formula; space group; method; result
Ca3C3Cl2; Cmcm; r2SCAN; formation energy from the elements -1.25 eV/atom
orthorhombic BeSiN2; Pna21; r2SCAN; "constant-volume temperature coefficient of the bandgap at 300 K -0.29 meV/K; electron-phonon zero-point renormalization of the band gap (fixed lattice) -455 meV; constant-volume vibrational band-gap renormalisation at 300 K -488 meV"